compound & system & theory & remark & result \\
\hline
amorphous indium-gallium oxide (2:1 In:Ga) & In atom (bonded to 6 O at 2.03 to 2.54 Å), defect-free, melt-quenched sample 7 & r2SCAN with semicore states & such values missed their lab check, which had only other elements; a learned potential made the glass & quadrupole coupling C_Q of ¹¹⁵In -376 MHz \\
amorphous In-Ga-Zn-O (In:Ga:Zn = 3:1:1) & In atom (bonded to 5 O; 2.64 Å from the defect) at interstitial H (charge +1; as a hydroxyl; nearest metals Ga at 2.4 Å, In at 2.6 Å, In at 2.7 Å, Zn at 2.8 Å and In at 3.0 Å) & r²SCAN & such values missed their lab check, which had only other elements; a learned potential made the glass & quadrupole coupling C_Q of ¹¹⁵In 274 MHz; field-gradient asymmetry η 0.70 \\
amorphous In-Ga oxide (In:Ga = 3:1) & In atom (bonded to 6 O; 2.51 Å from the defect) at interstitial H (charge -1; as a hydroxyl; nearest metals In at 2.5 Å, In at 2.5 Å, In at 2.6 Å, In at 2.8 Å and In at 3.2 Å) & LAK on r2SCAN geometries & such values missed their lab check, which had only other elements; a learned potential made the glass; metals trap two of the electrons, and in HSE06 such forms are almost never as stable as charge +1; includes a lasting rearrangement of the glass & quadrupole coupling C_Q of ¹¹⁵In 155 MHz \\
amorphous In-Zn oxide (In:Zn = 2:1) & In atom (bonded to 5 O; to 6 O without the defect; 2.37 Å from the defect) at an O vacancy (charge +2; the missing O was bonded to 4 In; nearest metals In at 2.4 Å, In at 2.4 Å, In at 2.7 Å, In at 2.9 Å and Zn at 3.6 Å) & LAK on r2SCAN geometries & such values missed their lab check, which had only other elements; a learned potential made the glass & quadrupole coupling C_Q of ¹¹⁵In -209 MHz \\
amorphous In-Ga-Zn-O (In:Ga:Zn = 3:2:1) & In atom (bonded to 5 O at 2.09 to 2.21 Å), defect-free, melt-quenched sample 4 & LAK on r2SCAN geometries & such values missed their lab check, which had only other elements; a learned potential made the glass & quadrupole coupling C_Q of ¹¹⁵In 237 MHz \\
amorphous In-Zn oxide (In:Zn = 5:1) & In atom (bonded to 6 O; 3.65 Å from the defect) at interstitial H (charge -1; as H on metal; nearest metals In at 1.8 Å, In at 1.9 Å, In at 3.0 Å, In at 3.5 Å and Zn at 3.6 Å) & LAK on r2SCAN geometries & such values missed their lab check, which had only other elements; a learned potential made the glass; usually not the lowest form at this charge & quadrupole coupling C_Q of ¹¹⁵In -215 MHz \\
amorphous In-Ga-Zn-O (In:Ga:Zn = 4:1:1) & In atom (bonded to 5 O; 3.39 Å from the defect) at interstitial H (charge +1; as a hydroxyl; nearest metals Zn at 2.3 Å, Ga at 2.5 Å, In at 2.6 Å, In at 3.4 Å and In at 3.4 Å) & r²SCAN & such values missed their lab check, which had only other elements; a learned potential made the glass; includes a lasting rearrangement of the glass & quadrupole coupling C_Q of ¹¹⁵In 166 MHz; field-gradient asymmetry η 0.88 \\
amorphous indium-zinc oxide (1:3 In:Zn) & In atom (bonded to 4 O; 3.84 Å from the defect) at an O vacancy (charge +2; the missing O was bonded to 4 Zn; nearest metals Zn at 1.8 Å, Zn at 1.9 Å, Zn at 2.0 Å, Zn at 2.1 Å and Zn at 3.0 Å) & r²SCAN & such values missed their lab check, which had only other elements; a learned potential made the glass & quadrupole coupling C_Q of ¹¹⁵In 200 MHz; field-gradient asymmetry η 0.67 \\
amorphous In-Ga-Zn oxide (In:Ga:Zn = 2:1:3) & In atom (bonded to 5 O; to 6 O without the defect; 2.44 Å from the defect) at an O vacancy holding one H (charge +1; as H on metal; the missing O was bonded to 4 In; nearest metals In at 2.1 Å, In at 2.2 Å, In at 2.4 Å, In at 2.7 Å and Zn at 3.0 Å) & HSE06 on r2SCAN geometries & such values missed their lab check, which had only other elements; a learned potential made the glass & quadrupole coupling C_Q of ¹¹⁵In 350 MHz \\
amorphous In-Ga oxide (In:Ga = 1:1) & In atom (bonded to 5 O; 3.86 Å from the defect) at an O vacancy with one H 2.4 Å away (charge -1; as H on metal; the missing O was bonded to 1 In and 2 Ga; the metals nearest to the vacant site are Ga at 1.3 Å, In at 1.9 Å, Ga at 2.2 Å, Ga at 3.6 Å and In at 3.6 Å) & HSE06 on r2SCAN geometries & such values missed their lab check, which had only other elements; a learned potential made the glass; metals trap two of the electrons, and in HSE06 such forms are almost never as stable as charge +1 & quadrupole coupling C_Q of ¹¹⁵In 233 MHz \\
amorphous In-Ga-Zn-O (In:Ga:Zn = 10:1:1) & In atom (bonded to 6 O at 2.09 to 2.49 Å), defect-free, melt-quenched sample 6 & LAK on r2SCAN geometries & such values missed their lab check, which had only other elements; a learned potential made the glass & quadrupole coupling C_Q of ¹¹⁵In 253 MHz \\
amorphous indium-gallium oxide (1:2 In:Ga) & In atom (with a share of the trapped electrons; neighbours O at 2.13, 2.16, 2.16 and 2.17 Å; nearest metal In at 3.06 Å; 2.77 Å from the defect) at interstitial H (charge -1; as a hydroxyl; nearest metals Ga at 2.4 Å, In at 2.8 Å, Ga at 2.9 Å, Ga at 3.1 Å and Ga at 3.4 Å) & HSE06 on r2SCAN geometries & such values missed their lab check, which had only other elements; a learned potential made the glass; metals trap two of the electrons, and in HSE06 such forms are almost never as stable as charge +1; the sign means little, as η is near 1 & quadrupole coupling C_Q of ¹¹⁵In 161 MHz; field-gradient asymmetry η 0.93 \\